{"formula": "AsCd₄I₂Sb", "sg": "I4̄, No. 82", "xc": "LDA", "mean electron effective mass [electron masses]": 0.06}
{"formula": "Pb₂Rb₂Se₄Sr", "sg": "C2/m, No. 12", "xc": "r2SCAN+rVV10", "mean electron effective mass [electron masses]": 0.33}
{"formula": "AgCs₂F₆Rh", "sg": "Fm3̄m, No. 225", "xc": "mBJ", "mean electron effective mass [electron masses]": 1.59}
{"formula": "Li4CuNF2", "sg": "Immm", "xc": "LDA", "mean electron effective mass [electron masses]": 0.59}
{"formula": "GeHgNa₂SSe₂Te", "sg": "P1, No. 1", "xc": "HSE06", "mean electron effective mass [electron masses]": 0.17}
{"formula": "HHgI", "sg": "P1, No. 1", "xc": "rVV10", "mean electron effective mass [electron masses]": 0.41}
{"formula": "AuBaCaP", "sg": "F4̄3m, No. 216", "xc": "WC", "mean electron effective mass [electron masses]": 0.13}
{"formula": "ordered KMgAs₀.₅P₀.₅", "sg": "P4mm, No. 99", "case": "1/1 superlattice", "xc": "r2SCAN", "mean electron effective mass [electron masses]": 0.20}
{"formula": "HgOScSe", "sg": "C2/m, No. 12", "xc": "r2SCAN", "mean electron effective mass [electron masses]": 1.03}
{"formula": "Ca₆HfS₃Se₅", "sg": "Fmm2, No. 42", "xc": "r2SCAN+D3(BJ)", "mean electron effective mass [electron masses]": 0.55}
{"formula": "Cl₂Cs₂F₂Pb", "sg": "I4/mmm, No. 139", "xc": "r2SCAN", "mean electron effective mass [electron masses]": 0.58}
{"formula": "Cs2TlVSe4", "sg": "I-42m", "xc": "mBEEF", "mean electron effective mass [electron masses]": 1.73}
{"formula": "Cd₃Hg₂MgSe₆", "sg": "P3m1, No. 156", "xc": "r2SCAN", "mean electron effective mass [electron masses]": 0.06}
{"formula": "AgCuHgSiS4", "sg": "I-4", "xc": "r2SCAN", "mean electron effective mass [electron masses]": 0.17}
{"formula": "BiCsF₆Rb₂", "sg": "R3, No. 146", "xc": "mBEEF", "mean electron effective mass [electron masses]": 1.65}
{"formula": "LaLuO₈Ta₂", "sg": "C2, No. 5", "xc": "r2SCAN+D3(BJ)", "remark": "doubtful", "mean electron effective mass [electron masses]": 1.56}
{"formula": "In2GaAsSb2", "sg": "P-4m2", "xc": "HSE06", "remark": "doubtful: the gap is so narrow that the bands may be inverted", "mean electron effective mass [electron masses]": 0.02}
{"formula": "FrInTe2", "sg": "P63/mmc", "xc": "SCAN", "remark": "doubtful", "mean electron effective mass [electron masses]": 0.31}
{"formula": "Ba4SSe3", "sg": "R-3m", "xc": "rev-vdW-DF2", "mean electron effective mass [electron masses]": 0.41}
{"formula": "Ca₄N₄Sn", "sg": "P1̄, No. 2", "xc": "PBEsol", "mean electron effective mass [electron masses]": 0.27}
{"formula": "Zn6S2Te3Se", "sg": "P1", "xc": "r2SCAN", "mean electron effective mass [electron masses]": 0.14}
{"formula": "CaO₃", "sg": "Aea2, No. 41", "xc": "mTASK", "mean electron effective mass [electron masses]": 1.77}
{"formula": "GaInLu₂N₅Sc", "sg": "Imm2, No. 44", "xc": "r2SCAN", "mean electron effective mass [electron masses]": 0.73}
{"formula": "CuGaSeTe", "sg": "Cc, No. 9", "xc": "r2SCAN", "mean electron effective mass [electron masses]": 0.07}